Computed values

At the DFT-r2SCAN level, interstitial Si in InAl7N8 in Cm (an ordered alloy) shows a shortest Si–N separation, defect charge +2 of 1.71 angstrom, a shortest Si–N separation, defect charge -1 of 1.72 angstrom and a shortest Si–N separation, defect charge -2 of 1.81 angstrom.